Computed values

| crystal | space group | system | method | remark | result | lab value |
|---|---|---|---|---|---|---|
| In₂W₂BC | Amm2, #38 | - | PBE | - | density of states within about 0.2 eV of the Fermi level 0.466 states/eV per atom | - |
| GdRuNiSi2 | I-4m2 | +2.25% uniaxial strain along [001], other dimensions held | r2SCAN | - | density of states within about 0.2 eV of the Fermi level 0.433 states/eV per atom; spin polarisation near the Fermi level 4.06 %; largest spin moment on one atom 6.839 μB | - |
| ZrTa2 | I4/mmm | - | r2SCAN | - | density of states within about 0.2 eV of the Fermi level 1.192 states/eV per atom | - |
| AlCuNb₂ | Pmmm, #47 | +1% isotropic strain within the (001) plane | r2SCAN | - | density of states within about 0.2 eV of the Fermi level 0.624 states/eV per atom; energy relative to the unstrained cell 2.724 meV/atom; mean in-plane stress, positive in tension 2.583 GPa | - |
| B20 MnSi | P213 | - | PBEsol | - | density of states within about 0.2 eV of the Fermi level 0.617 states/eV per atom; spin polarisation near the Fermi level -50.03 %; largest spin moment on one atom 1.129 μB | ordered moment = 0.4 μB (B20, for Mn, approximate, helical ordered state) |
| ordered Sn₀.₄Si₀.₁Ge₀.₅ | Imm2, #44 | - | LDA | doubtful | density of states within about 0.2 eV of the Fermi level 0.081 states/eV per atom | - |
| Ni2Cu3 | R-3m | +1% uniaxial strain along [0001] | PBEsol | - | density of states within about 0.2 eV of the Fermi level 0.684 states/eV per atom; spin polarisation near the Fermi level -12.63 %; energy relative to the unstrained cell 1.027 meV/atom; uniaxial stress, positive in tension 2.840 GPa | - |
| NiCo₃Fe₄ | P4/mmm, #123 | uniaxial [110] strain of +1.5% | PW91 | - | density of states within about 0.2 eV of the Fermi level 1.039 states/eV per atom; spin polarisation near the Fermi level -71.39 %; largest spin moment on one atom 2.762 μB | - |
| NiMo₂TiSi₄ | Pm, #6 | uniaxial [100] strain of -3% | PBE | - | density of states within about 0.2 eV of the Fermi level 0.479 states/eV per atom; energy relative to the unstrained cell 9.900 meV/atom; uniaxial stress, positive in tension -6.284 GPa | - |
| In₄CuNi | I422, #97 | - | PBE | doubtful: the k-mesh, or the interpolation on it, may be too coarse | density of states within about 0.2 eV of the Fermi level 0.439 states/eV per atom | - |
| HfZrTiN3 | P3m1 | - | PBE | - | density of states within about 0.2 eV of the Fermi level 0.354 states/eV per atom | - |
| Al₄NiCo₃ | R3, #146 | uniaxial [112̄0] strain of -0.5% | LDA | - | density of states within about 0.2 eV of the Fermi level 0.777 states/eV per atom | - |